Computed values

Crystal; Space group; Theory; DOS(EF) [per eV per atom]
tetragonal SnAlY2C; P4/mmm, #123; r2SCAN; 0.49